Simulation summary

crystal, symmetry, system, functional, QTAIM atomic charge q(Ag) [e], Ag magnetic moment [μB], defect relaxation volume [Å³], nearest Ag–Mo separation [Å], nearest Ag–Si separation [Å]
cubic Mo3Si, Pm-3n, Ag substituting for Mo, DFT-r2SCAN, -0.34, 0, 3.3, 2.54, 2.74